Ba$_{4}$O$_{15}$PbSn$_{5}$ (P4/mmm), +6.75% shear, axes [100] and [001]
functional: DFT (LDA)
conduction-band effective mass: 0.21 m0